DFT results

| Crystal | Space group | Case | Theory | Result |
|---|---|---|---|---|
| Ba2AgZn4Al3 | P-4m2, No. 115 | - | DFT-r2SCAN | real part of the dielectric function at 633 nm -4.8; Im(ε) at 633 nm 18 |
| Pt7Ag6 | R-3m, No. 166 | - | DFT-r2SCAN | reflectivity (450 nm) 55 %; reflectivity (550 nm) 63 %; reflectivity (633 nm) 65 %; reflectivity (650 nm) 65 % |
| Ba4Cr2TaS9 | P321, No. 150 | - | DFT-r2SCAN | effective mass of electrons 2.60 mₑ |
| IrAuSb4 | P2_1/c, No. 14 | iridium-193 Mössbauer spectra | DFT-r2SCAN | δIS (Ir, rel. to Ir metal) -0.37 mm/s |